Simulation summary

When a neutral Zr vacancy defect (11-fold site) in Zr6Al2P (P-62m) (27-atom supercell, referenced to the pure elements) is calculated with PET-OMat-S (machine-learned potential), the formation enthalpy is 3.0 eV.